DFT results

Task: estimate the DFT (r2SCAN) result for an extra La atom in amorphous SiO2 of ordinary density, built by bond switching (charge +2, mean over cells' lowest sites) (remark: this method missed its lab check; the glass is a bond-switching model).
Answer: distance from La to its nearest atom 2.32 Å

Q: What does DFT (r2SCAN) give for interstitial La in amorphous ZrSiO4 (charge +3, mean over cells' lowest sites) (remark: this method missed its lab check; a learned potential made the glass)?
A: The distance from La to its nearest atom is 2.31 Å.

Q: What does DFT (r2SCAN) give for interstitial La in amorphous MgAl2O4 (charge +3, mean over cells' lowest sites) (remark: this method missed its lab check; a learned potential made the glass)?
A: The distance from La to its nearest atom is 2.41 Å.

Q: What does DFT (r2SCAN) give for an extra La atom in porous organosilicate glass (SiCOH) with two methyl groups to three Si (charge +1, mean over cells' lowest sites) (remark: this method missed its lab check; the glass is a bond-switching model)?
A: The distance from La to its nearest atom is 2.13 Å.